With DFT (LDA), we obtain for GeSb2SeTe3 (R3m) an E_f of -0.12 eV atom⁻¹.
With DFT (r2SCAN), we obtain for ordered Sc0.75Al0.25N (R-3m, #166) an a of 3.117 Å and a lattice constant c of 30.41 Å.